| Crystal | Symmetry | Functional | Lowest ω<sub>opt</sub>(Γ) (< 0 if imaginary) [cm⁻¹] |
|---|---|---|---|
| Ta2SiGe | Pmmm | PET-OMAD-S (machine-learned potential) | -102.3 |